NbB2 (niobium diboride) (space group No. 191), interstitial Ir diffusion; PBEsol on r2SCAN geometries (remark: not checked against measurements); migration barrier (within the (001) plane): 4.26 eV; upper bound on the migration barrier (in all three dimensions): 4.50 eV; solution energy at the highest saddle (against bulk Ir): 10.95 eV; energy of the true interstitial above the lowest form, where it takes a host atom's site: 4.10 eV; migration barrier as a true interstitial, never resting on a host atom's site: 0.20 eV
RuSi (ruthenium monosilicide) (space group No. 221), vacancy-mediated migration of Cu, on the Si sublattice, in a pair with one Si vacancy; r2SCAN (remark: not checked against measurements; activation energies built on it missed their lab check); migration barrier (in all three dimensions): 2.24 eV; top of the highest hop in which the guest moves (above the lowest guest-vacancy pair): 2.24 eV
RhSi (rhodium silicide) (space group No. 62), vacancy-mediated migration of Al, Si sublattice, paired with V_Si, lattice parameters b < a < c; r2SCAN (remark: not checked against measurements; activation energies built on it missed their lab check); migration barrier (along [010]): 0.92 eV; upper bound on the migration barrier (in all three dimensions): 1.77 eV; top of the highest hop in which the guest moves (above the lowest guest-vacancy pair): 0.85 eV
diffusion of the interstitial N along the coincidence interface of tetragonal MoSi2(110) with Ru(0001), matched at 7:19 surface cells, rotated by 4.2°, Ru strained by 1.6% and 1.3%; r2SCAN (remark: this method missed its lab check; an idealized interface); migration barrier (along [-111]): 1.64 eV; migration barrier (in the plane, perpendicular to [-111]): 1.64 eV; migration barrier in the easiest direction minus the bulk's: 0.68 eV; migration barrier in the easiest direction minus the bulk's, plus the segregation energy: -1.84 eV